DFT results

compound, space group, case, functional, remark, apparent carrier concentration from the magnitude of the mean Hall coefficient at 295 K [×10²² cm⁻³], Hall mobility per nanometre of carrier mean free path (T = 295 K) [cm²/(V s)]
BiO4Pd2, No. 2, "r²SCAN geometry, a < b < c setting", LAK + Boltzmann transport with a constant mean free path, "the same calculation in r2SCAN missed its lab check; it has a gap, or nearly one, in some functional, so may be no metal; so anisotropic that a polycrystal's value can lie far from the mean", 0.178, 3.78
In4PbBi3, I4/mcm, r2SCAN structure, LAK + Boltzmann transport with a constant mean free path, "the same calculation in r2SCAN missed its lab check; without dispersion, so weakly bound layers or chains may lie too far apart; so anisotropic that a polycrystal's value can lie far from the mean", 0.578, 4.66